SrYInSnO<sub>6</sub> (R3, No. 146) by PBEsol (remark: without LO-TO splitting) -> highest zone-center phonon frequency 623 cm⁻¹
Ti<sub>2</sub>N<sub>2</sub>S (I4/mmm, No. 139) by SG4 -> computed band gap 0.2 eV
zinc-blende AlAs (F-43m, No. 216) by LDA -> computed band gap 1.3 eV [measured: band gap = 2.23 eV (sphalerite, 298 K)]
PbSi3C6 (Cm), at 10 GPa by r2SCAN (remark: without LO-TO splitting) -> highest zone-center phonon frequency 1111 cm⁻¹
Hf<sub>3</sub>S<sub>3</sub>Se<sub>2</sub>Te (P3m1, No. 156) by rVV10 -> formation energy -1.4 eV per atom
M-type LuTaO<sub>4</sub> (C2/c, No. 15), -1.6% isotropic strain within the (001) plane by r2SCAN -> energy relative to the unstrained cell 5.301 meV/atom, mean in-plane stress, positive in tension -4.602 GPa
GaAl<sub>3</sub>P<sub>3</sub>Sb (Cm, No. 8), under 2 GPa pressure by r2SCAN -> volume 22 Å³ per atom
ZnAl2Se4 (I-42m), +1% biaxial strain in the (110) plane by PET-MAD-S 1.6+D3(BJ) (machine-learned potential) -> energy relative to the unstrained cell 1.710 meV/atom, mean in-plane stress, positive in tension 1.115 GPa
Cr3Si-type V<sub>3</sub>Pt, +1.5% axial strain along [110] at fixed cross-section by HISS -> density of states within about 0.2 eV of the Fermi level 0.813 states/eV per atom, energy relative to the unstrained cell 3.752 meV/atom, uniaxial stress, positive in tension 5.968 GPa
WRh<sub>2</sub>Al (I4/mmm, No. 139), with the lattice vectors of TaRh<sub>2</sub>Al by LDA -> density of states within about 0.2 eV of the Fermi level 0.959 states/eV per atom, mean Fermi velocity 2.811 10⁵ m/s
VPd<sub>7</sub> (I4/mmm, No. 139), +1% [110] uniaxial strain by PET-OMAD-S (machine-learned potential) -> volume 14 Å³ per atom
BaSr<sub>5</sub>Si<sub>2</sub>O<sub>10</sub> (Fmm2, No. 42) by HSE03 -> computed band gap 5.0 eV